Calculated properties

Calculations on ZnO (P63mc) with Y on 2.78% of the Zn sites (1.2×10²¹ cm⁻³) (periodic array of neutral dopants, at the undoped r2SCAN lattice, no spin-orbit coupling) with r2SCAN meta-GGA (remark: the same calculation in HSE06 missed its lab check) yield a Fermi level with the valence band maximum set to zero of 2.461 eV, an increase in the optical gap ΔEg,opt of 1.366 eV, a m*_opt (electrons) of 0.470 m_0 and a bare plasma frequency ωp of 1.86 eV.

With HISS, we obtain for nitrogen substituting for oxygen together with added fluorine near the amorphous Al2O3/amorphous InGaZnO4 interface (6.5 angstroms inside the InGaZnO4 (amorphous) from interface 1) (remark: one site in one model; includes a wider rearrangement of the stack; not checked against measurements) a fluorine binding energy (positive when bound, relative to the free atom) for a charge-conserving reaction at q = +2 of 2.55 eV and a fluorine binding energy (positive when bound, relative to the free atom) for a charge-conserving reaction at q = 0 of 4.17 eV.